Computed values

1. YCuMnGe₂ (I-4m2), -0.75% axial strain in the [110] direction: HISS electronic density of states near the Fermi level (within about 0.2 eV) 0.303 states/eV per atom, spin polarisation of the electronic states near the Fermi level -49.27 %, highest spin moment of any atom 4.210 μ_B, energy relative to the unstrained structure 0.392 meV atom⁻¹, uniaxial stress (tension positive) -0.987 GPa
2. Y₂SeH₄ (R-3m), with the lattice vectors of Y₂SH₄: r2SCAN+D3(BJ) min. optical phonon freq. at Γ (imag. as negative) 123.7 1/cm, average ε∞ 7.524, n_avg (long-wavelength limit, mean over directions) 2.743
3. Ti₃HfC₂N₂ (Cmmm): r2SCAN meta-GGA ΔEf -1.50 eV atom⁻¹
4. CaAg₂Se₂ (P-3m1), with the lattice vectors of CaAg₂Te₂: DFT (PBEsol) calculated Eg 0.24 eV